Computed values

With HSE06+D3, we obtain for ZrP2O6F2 in P-3m1 a lattice parameter along the a axis of 5.443 Å, a c-axis length of 6.010 Å, a ρ_calc of 3.092 g/cc, a mean nearest-neighbour (NN) spacing of 1.560 Å and a mean interlayer spacing ⟨d⟩ of 6.010 Å.
With DFT (PBEsol), we obtain for a thin film exposing the (100) face of Rh2V (about 10 Å thick) a lattice parameter along the a axis of 4.072 Å, a unit-cell edge length b of 7.655 Å, a mean nearest-neighbour (NN) spacing of 2.473 Å and a vertical distance between the top and bottom atoms of 9.541 Å.
Calculations on a Zn dopant on a Ga site (Zn_Ga) in GaLaOSe2 in Pca21 (1 in 8) with r2SCAN meta-GGA yield a lattice parameter along the a axis of 5.984 Å, a unit-cell edge length b of 12.28 Å, a c-axis length of 5.969 Å, an average bond length at the dopant site (4 nearest neighbors) of 2.442 Å and a relative change in mean atomic volume of -0.559 %.
Calculations on a N dopant on an O site (N_O) (2-fold site) in Rh2PtCdO6 in Cmmm (1 in 24) with r2SCAN meta-GGA yield a lattice parameter along the a axis of 7.158 Å, a unit-cell edge length b of 10.30 Å, a c-axis length of 3.099 Å, an average bond length at the dopant site (2 nearest neighbors) of 1.812 Å and a relative change in mean atomic volume of 0.043 %.
Calculations on ordered Mg0.25Hg0.75Se in P-43m with r2SCAN meta-GGA yield a lattice parameter along the a axis of 6.128 Å.
With DFT (PBEsol), we obtain for Ti substituting for In in PdIn in Pm-3m (6.25% Ti) a lattice parameter along the a axis of 3.241 Å, an average bond length at the dopant site (8 nearest neighbors) of 2.714 Å and a relative change in mean atomic volume of -0.552 %.
Calculations on a Tl dopant on a K site (Tl_K) in CuKO in I4/mmm (1 in 12) with r2SCAN meta-GGA yield a lattice parameter along the a axis of 9.220 Å, a c-axis length of 5.514 Å, an average bond length at the dopant site (4 nearest neighbors) of 2.800 Å and a relative change in mean atomic volume of -0.417 %.
Calculations on a Cr dopant on a Zn site (Cr_Zn) in stannite copper zinc germanium sulfide in I-42m (1 in 5) with r2SCAN meta-GGA yield a lattice parameter along the a axis of 5.321 Å, a c-axis length of 10.50 Å, an average bond length at the dopant site (4 nearest neighbors) of 2.383 Å and a relative change in mean atomic volume of 0.321 %.
With r2SCAN meta-GGA, we obtain for a Si dopant on a Ga site (Si_Ga) (site 3 of 3) in Al2Ga3In2N7 in Cm (16.7% Si) a lattice parameter along the a axis of 10.76 Å, a unit-cell edge length b of 3.231 Å, a c-axis length of 9.778 Å, an average bond length at the dopant site (4 nearest neighbors) of 1.791 Å and a relative change in mean atomic volume of -0.606 %.
Calculations on a Co dopant on a Ni site (Co_Ni) in NiPdMg2 in P4/mmm (12.5% Co) with DFT (PBEsol) yield a lattice parameter along the a axis of 4.188 Å, a c-axis length of 3.330 Å, an average bond length at the dopant site (12 nearest neighbors) of 2.765 Å and a relative change in mean atomic volume of -0.116 %.
With HSE06 hybrid DFT, we obtain for Nb substituting for Ge in chalcopyrite CdGeP2 in I-42d (1 in 8) a lattice parameter along the a axis of 5.761 Å, a c-axis length of 10.95 Å, an average bond length at the dopant site (4 nearest neighbors) of 2.408 Å and a relative change in mean atomic volume of 1.004 %.
Calculations on Zr5IrGa2 in I4/mmm with r2SCAN meta-GGA yield a lattice parameter along the a axis of 4.891 Å, a c-axis length of 12.82 Å, a ρ_calc of 8.531 g/cc, a mean nearest-neighbour (NN) spacing of 2.897 Å and a mean Zr–neighbor distance (14 nearest neighbors) of 3.114 Å.